Computed values

At the r²SCAN+SOC level, Sn substituting for Sb (site 3 of 3) in La2Ir3AgSb4 (C222) (1 in 12) (remark: doubtful: it includes the strain energy of another functional's geometry) shows a ΔE$_{sub}$ of 0.3 eV.